First-principles data

| Crystal | Space group | Method | Result |
|---|---|---|---|
| rhombohedral Li₂Cd₂In | R3m | DFT (PBEsol) | volumetric mass density 6.17 g/cm^3; D(EF) 0.23 per eV per atom |
| hexagonal Li₂IrPt | P6̄m2 | r2SCAN meta-GGA | volumetric mass density 12.42 g/cm^3 |
| TiTaIrPt5 | P4/mmm | r2SCAN meta-GGA | volumetric mass density 19.06 g/cm^3; energy relative to competing phases 47 meV per atom; atomisation energy per atom 6.82 eV atom⁻¹; D(EF) 0.25 per eV per atom |
| NaCu2P2 | I4/mmm | r2SCAN meta-GGA | volumetric mass density 4.73 g/cm^3; atomisation energy per atom 3.50 eV atom⁻¹; D(EF) 0.207 per eV per atom |